{"compound": "Li2YbTl", "space_group": "Fm-3m", "method": "r²SCAN", "volume [Å³ per atom]": 20.8}